Simulation summary

Calculations on the etch step (*O)3Si(OCH3) + HF(g) + HF(g) → (*O)3SiF + CH3OH(g) + HF(g) (HF replacing OCH3, with a second HF as the proton's relay) on α-cristobalite SiO2(101) with 4.9 OCH3 per nm² (1.63 nm² cell) with transition-state theory on HSE06-D3(BJ)//r²SCAN+rVV10 (remark: r2SCAN+rVV10 missed its lab check on barriers) yield a log10 k (k in s⁻¹, reaction from the adsorbed state, 25 °C) of -6.7, a log10 k (k in s⁻¹, reaction from the adsorbed state, 250 °C) of 0.7 and a log10 k (k in s⁻¹, reaction from the adsorbed state, 600 °C) of 4.5.

Calculations on the reaction Si-N-H* + AlCl3 → Si-N-AlCl2* + HCl (next cycle's ligand exchange; following N-H* + SiCl4 → N-SiCl3* + HCl and then N-SiCl3* + NH3 → N-SiCl2(NH2)* + HCl and then N-SiCl2(NH2)* + NH3 → N-SiCl(NH2)2* + HCl and then N-SiCl(NH2)2* + NH3 → N-Si(NH2)3* + HCl; the grafted Si is bonded to one NH of the surface) on β-Si3N4(0001) with 6.0 NH2 and 6.0 NH per nm² (1.50 nm² cell) with transition-state theory on r²SCAN+rVV10 (remark: this method missed its lab check on barriers; the products lie above the transition state) yield a base-10 logarithm of the forward reaction rate constant (s⁻¹) from the adsorbed complex at 100 °C of 2.1, a base-10 logarithm of the forward reaction rate constant (s⁻¹) from the adsorbed complex at 200 °C of 4.2, a base-10 logarithm of the forward reaction rate constant (s⁻¹) from the adsorbed complex at 300 °C of 5.6 and a base-10 logarithm of the forward reaction rate constant (s⁻¹) from the adsorbed complex at 400 °C of 6.6.

With transition-state theory on HSE06-D3(BJ)//r²SCAN+rVV10, we obtain for the reaction AlCl3(g) → AlCl2* + Cl* (dissociative adsorption; AlCl2 goes to the N rest atom and Cl to the Al adatom) at an adatom and the nearest rest atom (bare Al and bare N) on bare AlN(000-1) with a (2×2) Al adatom reconstruction (A<sub>cell</sub> = 1.00 nm²) (remark: r2SCAN+rVV10 missed its lab check on barriers) a base-10 logarithm of the forward reaction rate constant (s⁻¹) from the adsorbed complex at 1100 °C of 11.4, a base-10 logarithm of the forward reaction rate constant (s⁻¹) from the adsorbed complex at 1350 °C of 11.7 and a base-10 logarithm of the forward reaction rate constant (s⁻¹) from the adsorbed complex at 1600 °C of 11.9.

Calculations on the reaction SiH3* → SiH2* + H* (decomposition of an adsorbed fragment; the group's H moves to a surface Ga atom that is two bonds from its site, and its Si atom bonds to a surface As atom that is three or more bonds from its site) at two bonded surface atoms (Ga-SiH3 and As-H) on otherwise clean (110)-oriented GaAs surface (in-plane supercell area 1.35 nm²) with transition-state theory on HSE06-D3(BJ)//r²SCAN+rVV10 (remark: r2SCAN+rVV10 missed its lab check on barriers) yield a log10 of the rate coefficient for crossing the barrier, in s⁻¹, at 400 °C of 4.2, a log10 of the rate coefficient for crossing the barrier, in s⁻¹, at 550 °C of 5.6 and a log10 of the rate coefficient for crossing the barrier, in s⁻¹, at 700 °C of 6.5.